Crystal & Space group & Functional & Remark & Result \\
\hline
Ge1 Ir1 La1 N1 & P4/nmm, No. 129 & PET-OMat-S (machine-learned potential) & without LO-TO splitting & ω$_{max}$(Γ) 632 cm^-1 \\
Ag4 As1 Cu1 Ga1 & P4/mmm, No. 123 & r2SCAN meta-GGA & - & mean density of states in a window of roughly ±0.2 eV centred on E$_{F}$ 0.326 states/eV per atom \\